DFT results

Q: What does HSE06 hybrid DFT give for Nb on Mo's site beside a vacancy of S in free-standing monolayer 2H-MoS2 (remark: such sites, shapes and spins missed their lab check)?
A: The distance from the Nb atom to its nearest neighbour, S (charge -1) is 2.42 Å and the Bader charge of the Nb atom (charge -1) is 1.59 e.